First-principles data

According to LDA, ordered Mg₀.₈Zn₀.₂O in #71 has an average volume per atom of 9 Å^3/atom.